Simulation summary

dissociation of adsorbed CH3CH(CH3)OH into adsorbed CH3C(CH3)OH and H on PF3-precovered Mo(110) (3.6 PF3 per nm²), A = 1.12 nm² by optB88-vdW//rev-vdW-DF2 (remark: the same calculation in rev-vdW-DF2 missed its lab check on clean surfaces' barriers) => forward barrier Ea,fwd, referenced to the adsorbed reactant 1.11 eV, change in apparent activation energy relative to the clean surface, both measured from the gas phase -0.30 eV
SiH2N(CH3)2(ads) → N(CH3)2(ads) + SiH2(ads) on mixed-terminated (Co/Si) CoSi2(110) by rev-vdW-DF2 (remark: this method missed its lab check; the saddle has no imaginary mode on a rigid slab; the barrier may be too low, as DFT didn't follow the whole path) => forward barrier Ea,fwd, referenced to the adsorbed reactant 0.72 eV
reaction Rh(C2H4)2(Cp)* → Rh(C2H4)2* + (Cp)* on Rh(211) precovered with 7.3 CO per nm², A = 1.78 nm² by r²SCAN+rVV10//rev-vdW-DF2 (remark: the same calculation in rev-vdW-DF2 missed its lab check on clean surfaces' barriers; an adsorbate's ring lies on the surface, and has nearly left its metal; an adsorbed state may be short-lived; only an estimate, as no saddle converged; the slab's lower magnetic state isn't used; the top lies below the separated reactants or products) => forward barrier Ea,fwd, referenced to the adsorbed reactant -0.06 eV
the reaction CH3CH2I* → CH2CH2I* + H* on Ru(0001) precovered with 1.3 dmpd per nm², 1.59 nm² cell, dmpd: 2,4-dimethylpentadienyl by rev-vdW-DF2 (remark: this method missed its lab check on clean surfaces' barriers; the saddle is mainly another motion than the bond's breaking; a reactant or product has no intact minimum; further bonds break past the saddle) => forward barrier Ea,fwd, referenced to the adsorbed reactant 0.17 eV